Computed values

TiHf2VO8 (C222, #21), (100)-plane biaxial strain: +1% / PBEsol+DMFT / largest paramagnetic-state d-shell local moment at long times 0.987 μ_B / instantaneous d-shell moment (maximum over sites) 1.538 μ_B
HfPd2In (P4/mmm) / PBEsol+DMFT / largest paramagnetic-state d-shell local moment at long times 0.008 μ_B / instantaneous d-shell moment (maximum over sites) 0.775 μ_B / ratio of the quasiparticle effective mass to the band mass 1.011
Li2PdS2 (Cmc21, #36) / PBEsol+DMFT / largest paramagnetic-state d-shell local moment at long times 0.020 μ_B / instantaneous d-shell moment (maximum over sites) 0.789 μ_B
CaRhO (P42/mmc, #131) / PBEsol+DMFT / largest paramagnetic-state d-shell local moment at long times 0.261 μ_B / instantaneous d-shell moment (maximum over sites) 1.158 μ_B / ratio of the quasiparticle effective mass to the band mass 1.371
SrRu2O6 (P-31m, #162) / PBEsol+DMFT / largest paramagnetic-state d-shell local moment at long times 0.829 μ_B / instantaneous d-shell moment (maximum over sites) 1.869 μ_B / ratio of the quasiparticle effective mass to the band mass 1.984
VAg3 (I4/mmm) / PBEsol+DMFT (remark: not the ground state) / largest paramagnetic-state d-shell local moment at long times 3.430 μ_B / instantaneous d-shell moment (maximum over sites) 3.584 μ_B
ScCr2AlO6 (R3, #146) / PBEsol+DMFT / largest paramagnetic-state d-shell local moment at long times 2.913 μ_B / instantaneous d-shell moment (maximum over sites) 3.057 μ_B
Cu2CdS4 (I41/a, #88) / PBEsol+DMFT / largest paramagnetic-state d-shell local moment at long times 0.008 μ_B / instantaneous d-shell moment (maximum over sites) 0.419 μ_B / ratio of the quasiparticle effective mass to the band mass 1.001
V3Se4 (P-1, #2), -0.75% [001] uniaxial strain / PBEsol+DMFT / largest paramagnetic-state d-shell local moment at long times 2.163 μ_B / instantaneous d-shell moment (maximum over sites) 2.583 μ_B
MnZn6Ga6 (C2/m, #12) / PBEsol+DMFT / largest paramagnetic-state d-shell local moment at long times 2.406 μ_B / instantaneous d-shell moment (maximum over sites) 2.861 μ_B
CrB-type NbB / PBEsol+DMFT / largest paramagnetic-state d-shell local moment at long times 0.031 μ_B / instantaneous d-shell moment (maximum over sites) 1.683 μ_B / ratio of the quasiparticle effective mass to the band mass 1.069
RuIrCo (P3m1), at 4 GPa / PBEsol+DMFT / largest paramagnetic-state d-shell local moment at long times 0.620 μ_B / instantaneous d-shell moment (maximum over sites) 1.593 μ_B / ratio of the quasiparticle effective mass to the band mass 1.677
KPdAu3C6N6 (P312) / PBEsol+DMFT / largest paramagnetic-state d-shell local moment at long times 1.388 μ_B / instantaneous d-shell moment (maximum over sites) 1.564 μ_B
BaCoO2H (P4/mmm, #123) / PBEsol+DMFT / largest paramagnetic-state d-shell local moment at long times 2.013 μ_B / instantaneous d-shell moment (maximum over sites) 2.334 μ_B
L10 MnGa (P4/mmm, #123) / PBEsol+DMFT (remark: not the ground state) / largest paramagnetic-state d-shell local moment at long times 2.411 μ_B / instantaneous d-shell moment (maximum over sites) 2.874 μ_B
RuNi5 (Amm2, #38), under biaxial strain of +3.6% in the (010) plane, other dimensions fixed / PBEsol+DMFT / largest paramagnetic-state d-shell local moment at long times 0.415 μ_B / instantaneous d-shell moment (maximum over sites) 1.590 μ_B / ratio of the quasiparticle effective mass to the band mass 2.123